r²SCAN run on V-Ni-Al compound VNi14Al (space group No. 123) finished: states at the Fermi level per eV per atom of its element (V 3d) = 0.80, states at the Fermi level per eV per atom of its element (Ni 3d) = 1.10, states at the Fermi level per eV per atom of its element (Al 3p) = 0.19
r2SCAN+rVV10 run on Rb3Bi2PuTe6 (rubidium bismuth plutonium telluride) (space group No. 12) finished: electron mass (at 9° from a) = 14 m_e, electron mass (along b) = 31 m_e
r²SCAN run on BiP5 (bismuth phosphide) (space group No. 11) finished: states at Fermi level with spin-orbit coupling = 0.08 per eV per atom
r²SCAN run on TaWB2 (tantalum tungsten boride) (space group No. 26) finished: states at Fermi level with spin-orbit coupling = 0.34 per eV per atom, cohesive energy with spin-orbit coupling = 7.50 eV/atom
r2SCAN shifted to the HSE06 gap+SOC run on Ba4OI6 (space group No. 186) finished: refractive index at 589 nm (across c) = 2.04, refractive index at 589 nm (along c) = 2.05
r²SCAN run on Li4CoH6 (lithium cobalt hydride) (space group No. 128) finished: wavelength (dip in reflectance) = 530 nm, reflectance (dip in reflectance) = 1 %
r2SCAN+U run on ZrVO4 (zirconium vanadium oxide) (space group No. 12) finished: quadrupole coupling size (V) = 6.97 MHz, highest NQR line (V) = 1.45 MHz
r²SCAN run on Pd6SbTe2 (space group No. 107) finished: shear modulus = 25.4 GPa, Young's modulus = 70.4 GPa, Poisson ratio = 0.38, density = 9.76 g/cm³, hydrostatic bulk modulus = 99.4 GPa, universal anisotropy index = 0.28
r²SCAN run on Mg-Ga-Sn compound Mg4GaSn3 (space group No. 123) finished: bulk modulus = 51 GPa
r²SCAN run on Ti2Sr3O5F4 (space group No. 139) finished: density = 4.87 g/cm³
r²SCAN run on Zr6Co2Zn (space group Immm) finished: magnetisation = 0.009 T, spin polarisation at Fermi level = 7 %
r2SCAN+rVV10 run on C13H12ClNO (space group P21) finished: energy above hull = 159 meV/atom, cohesive energy = 5.08 eV/atom, density = 1.47 g/cm³